At the PET-MAD-S 1.6 (machine-learned potential) level, AuCu2Ag in Pmmm shows a shear modulus (Hill average) of 38.01 GPa, a Young's modulus (Hill average) of 103.2 GPa, a Poisson's ratio (Hill average) of 0.358, a longitudinal speed of sound in a polycrystal of 3.735 km/s, a transverse speed of sound in a polycrystal of 1.755 km/s and an elastic Debye temperature of 241.0 K.
At the DFT-r2SCAN level, SrInAlTeSe3 in Aem2 shows a static permittivity of 10.1.
At the DFT-r2SCAN level, Hg6S2TeSe3 in P1 shows a volume of 29.2 Å³/atom.
At the DFT-PBEsol level, CuAu-ordered InGaP2 shows a lattice thermal conductivity across the c axis at 300 K of 58.63 W/(m K) and a lattice thermal conductivity along the c axis at 300 K of 50.83 W/(m K).